With GGA-PBEsol, we obtain for Cu₃In₂AlO₆ [C2/m, #12] (-1% uniaxial strain along [100]) (remark: doubtful) a hole effective mass m_h* harmonically averaged over directions of 3.523 m0. With GGA-PBEsol, we obtain for SnGe2N4 [Imma] (-1% biaxial strain in the (001) plane) a hole effective mass m_h* harmonically averaged over directions of 0.694 m0, a strain energy of 2.514 meV atom⁻¹ and a ⟨σ_∥⟩ (tension positive) of -3.713 GPa. With GGA-PBE, we obtain for ordered Sc₀.₇₅In₀.₂₅N [R3̄m, #166] (+1.6% biaxial strain in the (0001) plane) a hole effective mass m_h* harmonically averaged over directions of 0.556 m0, a strain energy of 7.850 meV atom⁻¹ and a ⟨σ_∥⟩ (tension positive) of 6.648 GPa. Calculations on InGaO₃ [R3c, #161] (+3% uniaxial strain along [0001]) with GGA-PBEsol (remark: doubtful) yield a hole effective mass m_h* harmonically averaged over directions of 1.446 m0. Calculations on Sn2ZnO3 [C2/m] with LAK yield a hole effective mass m_h* harmonically averaged over directions of 1.051 m0. Calculations on In₂Al₃P₂As₃ [Imm2, #44] (on the lattice of Ga2Al3P2As3) with revTPSS yield a hole effective mass m_h* harmonically averaged over directions of 0.253 m0. Calculations on Cd3S2Se [Cm] (-2.25% biaxial strain in the (100) plane, other dimensions held) with GGA-PBEsol yield a hole effective mass m_h* harmonically averaged over directions of 0.267 m0, a strain energy of 11.93 meV atom⁻¹ and a ⟨σ_∥⟩ (tension positive) of -3.113 GPa. Calculations on KCr₃O₈ [C2/m, #12] (+1% uniaxial strain along [001]) with GGA-PBEsol (remark: doubtful: the gap is so narrow that the bands may be inverted) yield a hole effective mass m_h* harmonically averaged over directions of 2.351 m0. With WC, we obtain for RbNa₅S₆ [Amm2, #38] (-1.5% biaxial strain in the (010) plane) a hole effective mass m_h* harmonically averaged over directions of 1.420 m0, a strain energy of 1.550 meV atom⁻¹ and a ⟨σ_∥⟩ (tension positive) of -0.700 GPa. Calculations on BaAl₂ZrO₆ [P4/mmm, #123] with GGA-PBEsol (remark: doubtful) yield a hole effective mass m_h* harmonically averaged over directions of 1.988 m0. Calculations on GeSc₂Se₂Te₂ [I4̄m2, #119] (+0.75% uniaxial strain along [100]) with r²SCAN yield a hole effective mass m_h* harmonically averaged over directions of 0.415 m0, a strain energy of 0.538 meV atom⁻¹ and a uniaxial tensile stress (negative in compression) of 0.916 GPa. Calculations on ordered Ge₀.₅Si₂.₅N₄ [Pm, #6] (-3% biaxial strain in the (001) plane) with GGA-PBEsol (remark: doubtful) yield a hole effective mass m_h* harmonically averaged over directions of 1.469 m0 and a strain energy of 28.05 meV atom⁻¹.